Computed values

* α-cristobalite SiO2(101) with 4.9 single silanols per nm², band of the bend of OH bonded to Si (mixed with the Si-O stretch of OH bonded to Si; motion of the slab's own bonds; the lower in wavenumber of 2 such; 2 modes per cell) at the reacting site after the step O-SiMe3* + AlCl3 → O-AlCl2* + SiMe3Cl (earlier: SiMe3(NMe2) binds at O-H and loses NMe2 as HNMe2), 1.6 nm² cell: rev-vdW-DF2 (remark: not checked against measurements; the product may have lower forms) IR intensity per cell with the field normal to the surface 11 km/mol